Relaxed structures from a DFT study of Sc on Hf's site next to W on Hf's site in HfO2 (P21/c)

They can include metastable forms, forms that only their symmetry keeps from distorting, and reference structures, such as a clean host or a free molecule. Many lattices were held, and may come from another functional. Learned potentials proposed many of the starting structures, and made any amorphous part.

A supercell with the defect (94 Hf, 192 O, 1 Sc and 1 W atoms, charge +1), relaxed in r2SCAN:
288
Lattice="11.9564 0 -10.4611 -14.476 -5.1816 -5.2033 -8.4978 10.3633 -10.4339" pbc="T T T"
Hf -10.119 5.391 -24.577
O -6.583 6.516 -23.603
O -11.207 3.856 -23.374
O -9.379 6.044 -22.672
O -4.273 6.042 -22.683
Hf -12.776 4.965 -22.397
Hf -7.651 4.96 -22.402
Hf -5.442 7.554 -21.97
O -8.831 3.454 -21.693
O -7.015 1.257 -20.994
O -7.021 6.441 -20.991
O -1.902 6.437 -20.998
O -11.638 3.933 -20.766
O -6.521 3.926 -20.771
O -1.407 9.105 -20.777
O -9.818 1.732 -20.066
O -4.699 1.722 -20.081
O -9.83 6.923 -20.06
O -4.708 6.911 -20.071
O 0.409 6.912 -20.077
Hf -13.206 2.804 -19.786
Hf -8.089 2.805 -19.79
Hf -2.98 2.808 -19.802
Hf -2.979 7.985 -19.801
Hf 2.131 7.989 -19.808
Hf -5.877 0.217 -19.359
Hf -5.877 5.394 -19.353
Hf -0.765 5.398 -19.365
Hf -16.096 5.401 -19.347
Hf -10.988 5.387 -19.344
O -14.375 4.326 -19.076
O -9.266 4.323 -19.082
O -4.152 4.318 -19.085
O 0.962 9.509 -19.091
O -7.444 1.33 -18.387
O -2.334 1.336 -18.386
O -12.566 6.519 -18.369
O -7.45 6.519 -18.379
O -2.334 6.52 -18.385
O 2.781 6.521 -18.394
O -6.951 -1.334 -18.168
O -12.068 3.85 -18.152
O -6.96 3.845 -18.155
O -1.84 3.849 -18.169
O -1.835 9.035 -18.164
O -17.175 3.848 -18.149
O -10.253 0.864 -17.457
O -5.128 0.873 -17.47
O -0.018 0.87 -17.47
O -10.253 6.044 -17.454
O -5.138 6.043 -17.458
O -0.024 6.046 -17.464
O 5.09 6.042 -17.478
O -15.358 6.053 -17.457
Hf -8.519 -0.21 -17.174
Hf -3.417 -0.21 -17.184
Hf -18.75 4.964 -17.169
Hf -13.64 4.959 -17.167
Hf -8.524 4.961 -17.174
Hf -3.412 4.964 -17.185
Hf 1.701 4.967 -17.193
Hf -1.196 2.383 -16.758
Hf -1.198 7.555 -16.752
Hf 3.921 7.557 -16.759
Hf -11.414 2.375 -16.734
Hf -6.317 2.362 -16.73
Hf -11.415 7.553 -16.727
Hf -6.311 7.552 -16.745
O -14.812 3.451 -16.463
O -9.7 3.462 -16.458
O -4.59 3.46 -16.471
O 0.531 3.455 -16.48
O -4.585 8.631 -16.473
O 0.526 8.647 -16.482
O -4.604 -1.694 -16.432
O -2.774 -3.921 -15.771
O -12.988 1.256 -15.759
O -7.912 1.279 -15.791
O -2.759 1.256 -15.772
O 2.349 1.256 -15.781
O -12.992 6.436 -15.762
O -7.881 6.441 -15.768
O -2.766 6.44 -15.774
O 2.347 6.441 -15.782
O -7.397 -1.269 -15.571
O -2.275 3.924 -15.559
O 2.841 3.926 -15.562
O -2.275 9.113 -15.553
O -2.277 -1.265 -15.513
O -17.615 3.923 -15.536
O -12.503 3.924 -15.539
O -7.387 3.931 -15.541
O -7.386 9.109 -15.548
O -0.454 -3.46 -14.857
O -0.45 1.722 -14.862
O 4.659 1.728 -14.865
O -0.456 6.91 -14.854
O -5.569 -3.433 -14.838
O -15.798 1.727 -14.833
O -10.669 1.721 -14.839
O -5.573 1.73 -14.846
O -15.796 6.911 -14.836
O -10.681 6.91 -14.838
O -5.571 6.913 -14.845
Hf -8.946 -2.358 -14.576
Hf -3.841 -2.395 -14.584
Hf 1.272 -2.378 -14.583
Hf -19.183 2.805 -14.556
Hf -14.07 2.805 -14.561
Hf -8.932 2.785 -14.563
Hf -3.877 2.794 -14.589
Hf 1.277 2.81 -14.582
Hf 6.382 2.811 -14.59
Hf -8.954 7.99 -14.566
Hf -3.843 7.987 -14.574
Sc -6.752 0.202 -14.172
Hf -11.852 0.218 -14.127
Hf -1.615 0.233 -14.15
Hf 3.488 0.217 -14.148
Hf -16.967 5.397 -14.121
Hf -11.851 5.391 -14.126
Hf -6.744 5.4 -14.134
Hf -1.629 5.392 -14.146
Hf 3.489 5.399 -14.145
O -10.122 -0.856 -13.855
O 0.074 -0.885 -13.856
O -15.242 4.32 -13.852
O -10.126 4.31 -13.854
O -5.017 4.325 -13.862
O 0.093 4.312 -13.868
O 5.21 4.319 -13.876
O -5.014 9.503 -13.863
O -4.936 -0.82 -13.754
O -20.356 4.318 -13.842
O -3.175 -3.817 -13.16
O 1.914 1.332 -13.172
O 7.027 1.336 -13.18
O -8.311 6.52 -13.154
O -3.2 6.509 -13.161
O 1.91 6.517 -13.169
O -13.423 1.333 -13.149
O -8.236 1.34 -13.107
O -3.245 1.276 -13.147
O -13.425 6.516 -13.15
O -2.71 3.819 -12.951
O -7.814 -1.357 -12.926
O -12.934 -1.336 -12.93
O 2.402 -1.334 -12.95
O -18.045 3.845 -12.924
O -12.931 3.845 -12.928
O 2.406 3.846 -12.949
O -7.814 3.855 -12.93
O -7.818 9.029 -12.935
O -2.772 -1.273 -12.841
O -5.975 -4.266 -12.252
O -0.877 0.884 -12.267
O 9.344 0.876 -12.254
O -5.825 0.826 -12.152
O -16.229 0.858 -12.229
O -11.1 0.873 -12.235
O 4.226 0.862 -12.249
O -11.115 6.044 -12.23
O -6.001 6.038 -12.228
O -0.891 6.038 -12.242
Hf -14.502 -0.215 -11.951
Hf -9.371 -0.212 -11.97
W -4.319 -0.247 -11.971
Hf 0.844 -0.214 -11.973
Hf 5.952 -0.218 -11.979
Hf -14.501 4.965 -11.951
Hf -9.395 4.965 -11.965
Hf -4.276 4.962 -11.973
Hf 0.839 4.968 -11.972
Hf -2.055 2.373 -11.55
Hf -7.228 -2.827 -11.549
Hf -2.039 -2.826 -11.512
Hf -17.397 2.373 -11.511
Hf -12.285 2.374 -11.517
Hf -7.194 2.396 -11.51
Hf 3.056 2.376 -11.533
Hf 8.153 2.39 -11.544
Hf -12.29 7.555 -11.517
Hf -7.174 7.555 -11.521
Hf -2.06 7.552 -11.529
O 4.779 -1.73 -11.266
O -5.405 -1.63 -11.303
O -5.447 3.43 -11.265
O -0.345 3.451 -11.26
O 4.766 3.463 -11.261
O -5.447 8.632 -11.252
O -10.555 -1.722 -11.242
O -0.354 -1.705 -11.243
O -15.675 3.452 -11.24
O -10.561 3.457 -11.235
O -10.562 8.635 -11.243
O -3.666 1.141 -10.66
O -8.739 -3.923 -10.556
O -3.638 -3.91 -10.55
O 1.476 1.257 -10.557
O 6.606 1.25 -10.562
O -3.627 6.421 -10.55
O -13.855 1.254 -10.539
O -8.741 1.25 -10.534
O -8.744 6.428 -10.539
O -3.203 -1.232 -10.37
O -13.367 -1.257 -10.313
O -8.233 -1.261 -10.329
O 1.973 -1.255 -10.339
O -13.365 3.925 -10.317
O -8.232 3.904 -10.334
O -3.153 3.889 -10.332
O 1.963 3.922 -10.334
O -8.252 9.108 -10.324
O -6.414 -3.438 -9.668
O -11.544 -3.452 -9.618
O -11.547 1.726 -9.617
O -6.429 1.712 -9.638
O -1.365 1.731 -9.647
O 3.799 1.728 -9.639
O -6.434 6.908 -9.621
Hf 0.418 -2.374 -9.354
Hf 0.399 2.807 -9.361
Hf -14.936 -2.375 -9.336
Hf -9.827 -2.368 -9.345
Hf -4.697 -2.399 -9.314
Hf -9.829 2.804 -9.341
Hf -4.735 2.823 -9.348
Hf -12.723 0.218 -8.901
Hf -7.611 0.211 -8.906
Hf -2.479 0.206 -8.907
Hf 2.624 0.224 -8.927
Hf 7.732 0.215 -8.936
Hf -7.614 5.402 -8.909
Hf -2.494 5.392 -8.919
O -5.88 -0.88 -8.65
O 4.346 -0.865 -8.652
O -16.113 -0.875 -8.613
O -10.997 -0.865 -8.628
O -0.775 -0.871 -8.642
O -10.994 4.321 -8.631
O -5.887 4.309 -8.642
O -0.771 4.313 -8.649
O -4.055 1.332 -7.984
O 1.042 1.335 -7.95
O 6.162 1.326 -7.951
O -9.172 -3.845 -7.94
O -9.174 1.333 -7.929
O -4.065 6.513 -7.941
O -13.801 -1.331 -7.688
O -8.683 -1.333 -7.712
O -3.562 -1.344 -7.729
O 1.541 -1.333 -7.727
O -8.684 3.847 -7.717
O -3.578 3.847 -7.718
O -11.978 -4.319 -7.004
O -6.855 0.867 -7.021
O -1.755 0.858 -7.025
O 3.36 0.865 -7.028
Hf 5.076 -0.229 -6.757
Hf -10.256 -0.213 -6.731
Hf -5.141 -0.217 -6.744
Hf -0.02 -0.216 -6.741
Hf -5.137 4.969 -6.733
Hf -13.147 -2.809 -6.29
Hf -8.04 -2.805 -6.298
Hf -8.038 2.376 -6.298
Hf -2.923 2.378 -6.31
Hf 2.192 2.381 -6.312
O -11.43 -1.724 -6.015
O -6.313 -1.723 -6.03
O -1.198 -1.726 -6.032
O -6.314 3.457 -6.028
O -1.2 3.453 -6.034
O -9.609 -3.926 -5.323
O -4.492 1.257 -5.344
O 0.621 1.257 -5.335
O -9.118 -1.257 -5.099
O -4.002 -1.254 -5.111
O -4.002 3.925 -5.11
O -2.182 1.725 -4.415
Hf -5.571 -2.376 -4.128
Hf -3.357 0.22 -3.694
Hf 1.757 0.216 -3.7
O -6.745 -0.864 -3.416
O -1.633 -0.861 -3.421
O 0.188 1.337 -2.72
O -4.432 -1.334 -2.496
Hf -0.896 -0.216 -1.527

A supercell with the defect (95 Hf, 192 O and 1 Sc atoms, charge -1), relaxed in r2SCAN:
288
Lattice="11.9564 0 -10.4611 -14.476 -5.1816 -5.2033 -8.4978 10.3633 -10.4339" pbc="T T T"
Hf -10.127 5.398 -24.575
O -6.583 6.516 -23.599
O -11.203 3.846 -23.376
O -9.386 6.043 -22.674
O -4.272 6.043 -22.682
Hf -12.779 4.969 -22.399
Hf -7.659 4.965 -22.405
Hf -5.446 7.556 -21.969
O -8.832 3.452 -21.693
O -7.015 1.256 -20.992
O -7.015 6.437 -20.991
O -1.901 6.438 -20.999
O -11.636 3.926 -20.764
O -6.522 3.926 -20.771
O -1.41 9.108 -20.776
O -9.818 1.73 -20.063
O -4.705 1.729 -20.071
O -9.817 6.911 -20.062
O -4.705 6.91 -20.071
O 0.408 6.911 -20.077
Hf -13.21 2.813 -19.783
Hf -8.092 2.807 -19.793
Hf -2.973 2.801 -19.8
Hf -2.979 7.991 -19.798
Hf 2.135 7.99 -19.807
Hf -5.877 0.215 -19.358
Hf -10.991 5.398 -19.351
Hf -5.876 5.397 -19.357
Hf -0.763 5.398 -19.364
Hf -16.119 5.415 -19.345
O -14.382 4.316 -19.07
O -9.263 4.321 -19.082
O -4.15 4.319 -19.089
O 0.963 9.501 -19.094
O -7.449 1.336 -18.38
O -2.337 1.335 -18.385
O -12.554 6.517 -18.374
O -7.447 6.516 -18.38
O -2.335 6.518 -18.387
O 2.779 6.518 -18.394
O -6.955 -1.335 -18.16
O -12.064 3.846 -18.153
O -6.953 3.846 -18.159
O -1.84 3.847 -18.166
O -1.839 9.028 -18.163
O -17.179 3.837 -18.144
O -10.251 0.861 -17.453
O -5.139 0.862 -17.458
O -0.021 0.875 -17.462
O -10.248 6.043 -17.451
O -5.137 6.043 -17.459
O -0.024 6.045 -17.464
O 5.089 6.044 -17.471
O -15.34 6.062 -17.451
Hf -8.525 -0.217 -17.181
Hf -3.409 -0.216 -17.191
Hf -18.742 4.98 -17.175
Hf -13.642 4.968 -17.179
Hf -8.525 4.966 -17.181
Hf -3.411 4.964 -17.188
Hf 1.702 4.965 -17.194
Hf -1.196 2.372 -16.755
Hf 3.916 7.557 -16.759
Hf -11.423 2.375 -16.739
Hf -6.31 2.374 -16.745
Hf -11.422 7.558 -16.739
Hf -6.309 7.558 -16.745
Hf -1.199 7.558 -16.749
O -4.584 -1.728 -16.475
O -14.811 3.453 -16.461
O -9.695 3.452 -16.47
O -4.584 3.452 -16.476
O 0.528 3.458 -16.478
O -4.587 8.637 -16.471
O 0.529 8.635 -16.48
O -2.766 -3.926 -15.775
O -12.993 1.255 -15.762
O -7.88 1.256 -15.769
O -2.766 1.256 -15.774
O 2.352 1.256 -15.783
O -12.989 6.437 -15.76
O -7.88 6.437 -15.768
O -2.766 6.432 -15.775
O 2.348 6.438 -15.782
O -7.386 -1.256 -15.551
O -2.276 -1.254 -15.552
O -2.275 3.925 -15.553
O 2.841 3.927 -15.561
O -17.612 3.929 -15.534
O -12.499 3.924 -15.54
O -7.387 3.925 -15.547
O -7.386 9.107 -15.549
O -2.274 9.09 -15.547
O -5.566 -3.456 -14.852
O -0.457 -3.456 -14.853
O -0.455 1.728 -14.853
O 4.659 1.728 -14.86
O -5.569 6.904 -14.85
O -0.455 6.908 -14.852
O -15.798 1.73 -14.833
O -10.681 1.728 -14.845
O -5.57 1.729 -14.848
O -15.794 6.906 -14.837
O -10.681 6.911 -14.839
Hf -8.957 -2.372 -14.568
Hf -3.844 -2.373 -14.577
Hf 1.27 -2.373 -14.582
Hf -19.185 2.811 -14.559
Hf -14.07 2.807 -14.563
Hf -8.957 2.805 -14.566
Hf -3.843 2.806 -14.576
Hf 1.273 2.804 -14.587
Hf 6.382 2.807 -14.592
Hf -8.955 7.991 -14.569
Hf -3.844 7.99 -14.572
Hf 3.482 0.215 -14.153
Hf -11.852 0.214 -14.122
Hf -6.747 0.215 -14.132
Hf -1.628 0.217 -14.141
Hf -16.967 5.403 -14.123
Hf -11.856 5.399 -14.128
Hf -6.743 5.397 -14.134
Hf -1.628 5.397 -14.141
Hf 3.484 5.398 -14.149
O -10.13 -0.862 -13.861
O -5.017 -0.864 -13.863
O 0.094 -0.863 -13.863
O -10.13 4.32 -13.858
O -5.016 4.319 -13.863
O 0.099 4.319 -13.87
O 5.211 4.321 -13.878
O -5.021 9.49 -13.857
O -20.357 4.32 -13.841
O -15.242 4.32 -13.85
O -3.198 -3.846 -13.164
O -13.428 1.337 -13.152
O -8.308 1.338 -13.157
O -3.198 1.336 -13.164
O 1.914 1.334 -13.171
O 7.028 1.335 -13.177
O -8.311 6.515 -13.159
O -3.199 6.512 -13.163
O 1.914 6.517 -13.17
O -13.426 6.517 -13.149
O -12.939 -1.331 -12.931
O -7.819 -1.336 -12.948
O -2.705 -1.336 -12.941
O 2.407 -1.335 -12.945
O -18.046 3.846 -12.922
O -12.932 3.848 -12.929
O -7.819 3.847 -12.934
O -2.705 3.846 -12.942
O 2.409 3.846 -12.949
O -7.826 9.022 -12.932
O 4.226 0.863 -12.251
O 9.341 0.863 -12.259
O -5.998 -4.315 -12.24
O -16.228 0.864 -12.224
O -11.111 0.873 -12.235
O -5.998 0.864 -12.239
O -0.889 0.861 -12.24
O -11.116 6.044 -12.228
O -6.001 6.043 -12.235
O -0.888 6.043 -12.241
Hf -4.279 -0.22 -11.963
Hf 0.837 -0.217 -11.969
Hf 5.951 -0.217 -11.978
Hf -14.502 4.965 -11.95
Hf -9.388 4.966 -11.957
Hf -4.276 4.963 -11.963
Hf 0.838 4.964 -11.97
Hf -14.499 -0.218 -11.949
Hf -9.391 -0.236 -11.94
Hf -7.193 -2.8 -11.507
Hf -2.061 -2.807 -11.528
Hf -17.4 2.374 -11.51
Hf -12.285 2.372 -11.517
Hf -7.178 2.367 -11.518
Hf -2.061 2.374 -11.527
Hf 3.053 2.373 -11.536
Hf 8.168 2.373 -11.544
Hf -12.289 7.557 -11.516
Hf -7.17 7.56 -11.523
Hf -2.061 7.558 -11.53
O -10.579 -1.71 -11.267
O -0.334 -1.731 -11.257
O 4.779 -1.73 -11.265
O -5.452 3.453 -11.251
O -0.334 3.452 -11.258
O 4.778 3.454 -11.266
O -5.443 -1.729 -11.25
O -15.675 3.452 -11.238
O -10.564 3.461 -11.243
O -10.562 8.635 -11.244
O -5.448 8.636 -11.248
O -8.712 -3.957 -10.556
O -3.626 -3.927 -10.552
O -3.631 1.255 -10.552
O 1.483 1.256 -10.559
O 6.599 1.256 -10.567
O -3.631 6.437 -10.551
O -13.857 1.26 -10.543
O -8.754 1.263 -10.543
O -8.744 6.439 -10.544
O -8.219 -1.242 -10.351
O -13.376 -1.254 -10.317
O -3.134 -1.256 -10.331
O 1.975 -1.257 -10.337
O -13.367 3.929 -10.316
O -8.251 3.928 -10.323
O -3.14 3.924 -10.331
O 1.975 3.924 -10.338
O -8.252 9.108 -10.322
O -11.573 -3.472 -9.636
O -6.418 -3.46 -9.626
O -11.549 1.737 -9.621
O -6.436 1.719 -9.626
O -1.321 1.73 -9.63
O 3.795 1.726 -9.643
O -6.435 6.912 -9.621
Sc -9.839 -2.386 -9.356
Hf -4.71 -2.373 -9.353
Hf 0.405 -2.373 -9.357
Hf -4.717 2.801 -9.354
Hf 0.408 2.807 -9.354
Hf -14.933 -2.376 -9.341
Hf -9.82 2.805 -9.346
Hf -12.696 0.204 -8.898
Hf -7.628 0.187 -8.915
Hf -2.494 0.216 -8.917
Hf 2.623 0.218 -8.922
Hf 7.734 0.221 -8.926
Hf -7.608 5.398 -8.91
Hf -2.494 5.397 -8.917
O 4.346 -0.867 -8.655
O -16.114 -0.865 -8.624
O -5.878 -0.864 -8.637
O -0.767 -0.861 -8.649
O -11 -0.847 -8.615
O -10.996 4.32 -8.629
O -5.882 4.32 -8.64
O -0.771 4.319 -8.648
O 6.162 1.336 -7.958
O -9.157 -3.869 -7.904
O -9.175 1.344 -7.933
O -4.062 1.337 -7.941
O 1.052 1.333 -7.948
O -4.065 6.517 -7.94
O -13.803 -1.337 -7.702
O -8.651 -1.307 -7.682
O -3.567 -1.334 -7.717
O 1.543 -1.336 -7.726
O -3.572 3.847 -7.718
O -8.683 3.85 -7.711
O -11.98 -4.318 -7.004
O -6.858 0.87 -7.013
O -1.753 0.864 -7.02
O 3.369 0.861 -7.036
Hf -10.252 -0.233 -6.755
Hf -5.147 -0.216 -6.743
Hf -0.024 -0.21 -6.746
Hf 5.092 -0.213 -6.746
Hf -5.14 4.965 -6.741
Hf -13.15 -2.808 -6.294
Hf -8.049 -2.802 -6.317
Hf -8.038 2.367 -6.305
Hf -2.926 2.374 -6.306
Hf 2.212 2.376 -6.294
O -11.436 -1.723 -6.007
O -6.311 -1.726 -6.023
O -1.198 -1.728 -6.036
O -6.312 3.454 -6.027
O -1.209 3.46 -6.033
O -9.613 -3.922 -5.31
O -4.496 1.257 -5.327
O 0.591 1.256 -5.338
O -9.122 -1.261 -5.09
O -4 -1.256 -5.105
O -4.004 3.927 -5.106
O -2.188 1.728 -4.408
Hf -5.578 -2.375 -4.133
Hf -3.358 0.216 -3.695
Hf 1.763 0.228 -3.708
O -6.749 -0.865 -3.413
O -1.634 -0.863 -3.423
O 0.183 1.334 -2.721
O -4.435 -1.335 -2.493
Hf -0.888 -0.216 -1.526
